With SevenNet-0 (machine-learned potential), we obtain for SrBaO4 in Pmmn (2/2 SL) a ΔHf of -1.9 eV/atom.